Relaxed structures from a DFT study of these cases:
- Sn in place of one Ti atom 0.2 Å below the TiN(100) surface
- Sn in place of one Ti atom 2.2 Å below the TiN(100) surface
- Sn in place of one Ti atom 4.2 Å below the TiN(100) surface

They can include metastable forms, forms that only their symmetry keeps from distorting, and reference structures, such as a clean host or a free molecule. Many lattices were held, and may come from another functional. Learned potentials proposed many of the starting structures, and made any amorphous part.

A slab (48 N, 1 Sn and 47 Ti atoms), relaxed in rev-vdW-DF2 with the first 32 atoms held:
96
Lattice="8.4645 0 0 0 8.4645 0 0 0 24.1" pbc="T T F"
N 0 0 5.5
Ti 2.116 0 5.5
N 4.232 0 5.5
Ti 6.348 0 5.5
Ti 0 2.116 5.5
N 2.116 2.116 5.5
Ti 4.232 2.116 5.5
N 6.348 2.116 5.5
N 0 4.232 5.5
Ti 2.116 4.232 5.5
N 4.232 4.232 5.5
Ti 6.348 4.232 5.5
Ti 0 6.348 5.5
N 2.116 6.348 5.5
Ti 4.232 6.348 5.5
N 6.348 6.348 5.5
Ti 0 0 7.616
N 2.116 0 7.616
Ti 4.232 0 7.616
N 6.348 0 7.616
N 0 2.116 7.616
Ti 2.116 2.116 7.616
N 4.232 2.116 7.616
Ti 6.348 2.116 7.616
Ti 0 4.232 7.616
N 2.116 4.232 7.616
Ti 4.232 4.232 7.616
N 6.348 4.232 7.616
N 0 6.348 7.616
Ti 2.116 6.348 7.616
N 4.232 6.348 7.616
Ti 6.348 6.348 7.616
Ti 2.116 0 9.721
Ti 6.348 0.005 9.725
Ti 0 2.116 9.721
N 2.116 2.116 9.737
Ti 4.233 2.116 9.721
N 6.348 2.116 9.737
Ti 2.116 4.233 9.721
N 4.233 4.233 9.741
Ti 6.348 4.228 9.725
N 8.463 4.233 9.741
Ti 0.005 6.348 9.725
N 2.116 6.348 9.737
Ti 4.228 6.348 9.725
N 6.348 6.348 9.708
N 4.233 8.463 9.741
N 8.463 8.463 9.741
N 4.235 2.116 11.812
N 8.462 2.116 11.812
N 2.116 4.234 11.812
N 6.348 4.233 11.825
N 4.233 6.348 11.825
Ti 6.348 6.348 11.801
N 8.463 6.348 11.825
N 2.116 8.462 11.812
N 6.348 8.463 11.825
Ti 0.004 0.004 11.869
Ti 4.229 0.004 11.869
Ti 2.116 2.116 11.873
Ti 6.348 2.116 11.865
Ti 0.004 4.229 11.869
Ti 4.229 4.229 11.869
Ti 2.116 6.348 11.865
Ti 4.239 2.116 13.911
Ti 8.457 2.116 13.911
Ti 2.116 4.239 13.911
Ti 6.348 4.321 13.937
Ti 4.322 6.348 13.937
N 6.348 6.348 13.935
Ti 8.375 6.348 13.937
Ti 6.348 8.375 13.937
Ti 2.116 8.457 13.911
N 2.116 2.116 13.959
N 6.348 2.116 13.971
N 4.234 4.234 13.965
N 8.462 4.234 13.965
N 2.116 6.348 13.971
N 4.234 8.462 13.965
N 8.462 8.462 13.965
Ti 0.024 0.024 15.93
Ti 4.208 0.024 15.93
Ti 2.116 2.116 15.925
Ti 6.348 2.116 15.937
Ti 0.024 4.208 15.93
Ti 4.208 4.208 15.93
Ti 2.116 6.348 15.937
N 6.348 0.048 16.095
N 4.241 2.116 16.105
N 8.456 2.116 16.105
N 2.116 4.24 16.105
N 6.348 4.184 16.095
N 0.049 6.348 16.095
N 4.184 6.348 16.095
N 2.116 8.456 16.105
Sn 6.349 6.348 17.12

A slab (48 N, 1 Sn and 47 Ti atoms), relaxed in rev-vdW-DF2 with the first 32 atoms held:
96
Lattice="8.4645 0 0 0 8.4645 0 0 0 24.1" pbc="T T F"
N 0 0 5.5
Ti 2.116 0 5.5
N 4.232 0 5.5
Ti 6.348 0 5.5
Ti 0 2.116 5.5
N 2.116 2.116 5.5
Ti 4.232 2.116 5.5
N 6.348 2.116 5.5
N 0 4.232 5.5
Ti 2.116 4.232 5.5
N 4.232 4.232 5.5
Ti 6.348 4.232 5.5
Ti 0 6.348 5.5
N 2.116 6.348 5.5
Ti 4.232 6.348 5.5
N 6.348 6.348 5.5
Ti 0 0 7.616
N 2.116 0 7.616
Ti 4.232 0 7.616
N 6.348 0 7.616
N 0 2.116 7.616
Ti 2.116 2.116 7.616
N 4.232 2.116 7.616
Ti 6.348 2.116 7.616
Ti 0 4.232 7.616
N 2.116 4.232 7.616
Ti 4.232 4.232 7.616
N 6.348 4.232 7.616
N 0 6.348 7.616
Ti 2.116 6.348 7.616
N 4.232 6.348 7.616
Ti 6.348 6.348 7.616
N 0 0 9.739
Ti 2.119 0.003 9.718
N 4.232 0.002 9.734
Ti 6.346 0.003 9.718
Ti 0 2.116 9.723
N 2.118 2.116 9.734
Ti 4.232 2.116 9.694
N 6.346 2.116 9.734
N 0 4.232 9.739
Ti 2.119 4.23 9.718
N 4.232 4.23 9.734
Ti 6.346 4.23 9.718
Ti 0 6.348 9.722
N 2.116 6.348 9.739
Ti 4.232 6.348 9.723
N 6.348 6.348 9.739
N 0 2.116 11.825
Ti 2.052 2.116 11.819
N 4.232 2.116 11.817
Ti 6.412 2.116 11.819
N 2.114 4.234 11.825
N 6.35 4.234 11.825
Ti 4.232 4.296 11.819
N 0 6.348 11.818
N 4.232 6.348 11.825
Ti 4.232 8.4 11.819
N 2.114 8.462 11.825
N 6.35 8.462 11.825
Ti 0 0.008 11.863
Ti 0 4.224 11.863
Ti 2.124 6.348 11.863
Ti 6.34 6.348 11.863
Ti 0 2.116 13.937
Ti 2.062 4.285 13.936
Ti 6.401 4.285 13.936
Ti 0 6.348 13.919
Ti 4.232 6.348 13.937
Ti 2.062 8.411 13.936
Ti 6.401 8.411 13.936
N 0 0.003 13.974
N 2.096 2.116 13.986
Sn 4.232 2.116 13.98
N 6.368 2.116 13.986
N 0 4.229 13.974
N 4.232 4.252 13.986
N 2.119 6.348 13.974
N 6.345 6.348 13.974
N 4.232 8.445 13.986
Ti 2.046 2.116 15.997
Ti 6.418 2.116 15.997
Ti -0.001 4.24 15.966
Ti 4.231 4.302 15.997
Ti 2.107 6.348 15.966
Ti 6.356 6.348 15.966
Ti 4.232 8.395 15.997
Ti 0 8.456 15.966
N 2.114 4.234 16.146
N 6.349 4.233 16.146
N -0.001 6.348 16.134
N 2.114 8.462 16.146
N 6.349 8.462 16.146
N -0.001 2.116 16.166
N 4.231 2.116 16.168
N 4.232 6.348 16.166

A slab (48 N, 1 Sn and 47 Ti atoms), relaxed in rev-vdW-DF2 with the first 32 atoms held:
96
Lattice="8.4645 0 0 0 8.4645 0 0 0 24.1" pbc="T T F"
N 0 0 5.5
Ti 2.116 0 5.5
N 4.232 0 5.5
Ti 6.348 0 5.5
Ti 0 2.116 5.5
N 2.116 2.116 5.5
Ti 4.232 2.116 5.5
N 6.348 2.116 5.5
N 0 4.232 5.5
Ti 2.116 4.232 5.5
N 4.232 4.232 5.5
Ti 6.348 4.232 5.5
Ti 0 6.348 5.5
N 2.116 6.348 5.5
Ti 4.232 6.348 5.5
N 6.348 6.348 5.5
Ti 0 0 7.616
N 2.116 0 7.616
Ti 4.232 0 7.616
N 6.348 0 7.616
N 0 2.116 7.616
Ti 2.116 2.116 7.616
N 4.232 2.116 7.616
Ti 6.348 2.116 7.616
Ti 0 4.232 7.616
N 2.116 4.232 7.616
Ti 4.232 4.232 7.616
N 6.348 4.232 7.616
N 0 6.348 7.616
Ti 2.116 6.348 7.616
N 4.232 6.348 7.616
Ti 6.348 6.348 7.616
N 4.234 0.002 9.749
N 8.463 0.002 9.748
Ti 2.117 0.068 9.68
Ti 0.002 2.117 9.725
Ti 4.231 2.116 9.725
N 6.348 2.116 9.749
Ti 2.116 4.165 9.68
N 4.234 4.23 9.748
Ti 6.349 4.233 9.724
N 8.463 4.23 9.749
N 2.116 6.348 9.71
Ti 4.3 6.349 9.68
Ti 8.397 6.348 9.68
Ti 6.348 8.464 9.725
N 2.116 2.116 9.758
N 6.348 6.349 9.758
N 2.116 0.017 11.843
N 0.004 2.116 11.837
N 4.229 2.116 11.837
N 2.116 4.215 11.843
N 6.348 4.236 11.837
N 4.249 6.349 11.843
N 8.447 6.348 11.843
N 6.349 8.461 11.837
Ti 4.287 0.054 11.89
Ti 8.41 0.054 11.889
Ti 2.116 2.116 11.91
Ti 6.349 2.116 11.885
Ti 4.287 4.178 11.889
Ti 8.41 4.178 11.89
Sn 2.116 6.349 11.851
Ti 6.348 6.349 11.91
N 4.235 0.003 14.006
N 8.462 0.003 14.006
Ti 2.116 0.071 14.001
Ti 0.029 2.116 13.952
N 2.116 2.116 13.99
Ti 4.204 2.116 13.952
N 6.349 2.116 14.007
Ti 2.116 4.161 14.001
N 4.235 4.23 14.006
N 8.462 4.23 14.006
Ti 6.348 4.261 13.952
N 2.116 6.349 14.04
Ti 4.304 6.348 14.001
N 6.348 6.349 13.99
Ti 8.393 6.349 14.001
Ti 6.349 8.436 13.952
Ti 4.235 0.003 15.987
Ti 8.462 0.003 15.987
Ti 2.116 2.116 15.99
Ti 6.349 2.116 15.975
Ti 4.235 4.23 15.987
Ti 8.462 4.23 15.987
Ti 2.116 6.349 16.022
Ti 6.349 6.349 15.99
N 6.349 0.007 16.154
N 4.239 2.116 16.154
N 8.458 2.116 16.154
N 2.116 4.243 16.164
N 6.349 4.226 16.154
N 0.011 6.349 16.164
N 4.222 6.348 16.164
N 2.116 8.454 16.164
